Task: estimate the r²SCAN result for La$_3$Pd$_4$Ag$_2$ intermetallic [C2/m, No. 12].
Answer: EFG tensor eigenvalue V$_{zz}$ for Ag 12.0 ×10²¹ V/m² and silver electric field gradient (EFG) asymmetry parameter 0.48

Task: estimate the r²SCAN result for SrHF (strontium hydride fluoride) [P4/nmm, No. 129].
Answer: EFG tensor eigenvalue V$_{zz}$ for Sr 0.138 ×10²¹ V/m², strontium electric field gradient (EFG) asymmetry parameter 0.00, magnitude of the Sr quadrupole coupling constant 1.02 MHz, highest nuclear quadrupole resonance frequency of strontium 0.170 MHz, EFG tensor eigenvalue V$_{zz}$ for H 0.021 ×10²¹ V/m² and hydrogen electric field gradient (EFG) asymmetry parameter 0.00